First-principles data

NaSbF<sub>6</sub> [Fm-3m, #225] by r2SCAN → magnetic moment 0.0 μB per atom
Na<sub>4</sub>FeO<sub>5</sub> [P4/n, #85] by r²SCAN+U → magnetic moment 0.0 μB per atom
Ce3Ni2Si2N3 [I4/mmm] by r2SCAN → magnetic moment 0.0 μB per atom
SrIr<sub>2</sub>SnSi [P4/nmm, #129] by r2SCAN → magnetic moment 0.0 μB per atom